F-terminated Si(100)-(2×1) (one F per dimer atom), etch step (*Si)2(*SiF)SnF + HF(g) → (*Si)2SnF2 + *SiHF (HF breaking the Sn-Si dimer bond; Sn in place of the reacting Si atom), in-plane cell area of 1.18 nm² / RPBE//r²SCAN+rVV10 (remark: not checked against measurements) / pre-reaction adsorption energy (negative = favorable): 0.02 eV / product energy minus the sum of the isolated reactant energies: -0.01 eV
amorphous SiO2 with 4.1 OH per nm², reaction O-SiH(NMe2)2* + H2O → O-SiH(NMe2)(OH)* + HNMe2 (co-reactant's ligand exchange; following O-H* + SiH(NMe2)3 → O-SiH(NMe2)2* + HNMe2; the grafted Si is bonded to one O of the surface), 1.45 nm² cell / r²SCAN+rVV10 (remark: not checked against measurements; one patch of a glass that a learned potential made) / adsorption energy prior to reaction, negative for binding: -0.55 eV / ΔE_rxn from the separated reactants to the separated products: -0.30 eV